DFT results

Within r²SCAN+U, NaGdTiO4 (space group Pbcm) (remark: without LO-TO splitting) is found to have an ω_max(Γ) of 905 cm⁻¹. Within r²SCAN, BaGe2O5 (space group Cmce) (remark: without LO-TO splitting) is found to have an ω_max(Γ) of 890 cm⁻¹. Within r²SCANh, Mg2Sn3O8 (space group P6_3mc) (remark: without LO-TO splitting) is found to have an ω_max(Γ) of 689 cm⁻¹. K2SrP4O12 (space group I-4) was studied in PBE0 (remark: without LO-TO splitting), where its ω_max(Γ) equals 1288 cm⁻¹.